Computed values

When CoPt₂Al₂ in #44 is calculated with r²SCAN (remark: doubtful: it includes the strain energy of another functional's geometry), the formation energy is -0.49 eV per atom.